Calculated properties

1. amorphous Al2O3 with 7.2 OH per nm², F atom (in F5W; bonded to W; accepting 2 H bonds from O; one of 4 alike) of the adsorbed product of the step O-H* + WF6 → O-WF5* + HF, coverage 0.90 per nm²: HSE06 ΔSCF on r²SCAN+rVV10 geometries (remark: its lab check passed, but had no case like this; one small patch, and a learned potential made the glass; the surface is metastable, as it has a lower form; the product may have lower forms) core-level F 1s binding energy (from the vacuum level of the adsorbate-free surface, calibrated to one measured line) 690.98 eV
2. amorphous In-Ga-Zn-O (In:Ga:Zn = 3:2:1), metal with a share of the trapped electrons at interstitial H (charge -1; with two electrons trapped on metals): r²SCAN ΔSCF (remark: not checked against measurements; a learned potential made the glass; most sites may ionize in a larger cell; some sites include a lasting rearrangement of the glass; most sites are probably less stable than at charge +1) scatter (1σ) of the core-level In 3d binding-energy shift (over 45 sites where that is In) 0.23 eV